At the r²SCAN+rVV10 level, orthorhombic Na2 Nb1 Se4 Tl1 (space group Fmm2) shows an energy separation ΔE to the next valence band of 0.01 eV.